Simulation summary

r2SCAN+rVV10 predicts that the zinc beryllium sulfide ZnBe₂S₃ in Fdd2 has a volume of 15.9 Å³/atom.
r2SCAN+rVV10 gives the barium indium tantalum oxide Ba₂InTaO₆ in Fm-3m a formation energy of -3.05 eV/atom.